First-principles data

- ordered Ga$_{0.75}$Al$_{0.25}$As$_{0.5}$Sb$_{0.5}$ (No. 25), +0.8% biaxial strain in the (100) plane: DFT (r2SCAN) softest optical mode frequency at q = 0 (negative if unstable) 54.93 cm⁻¹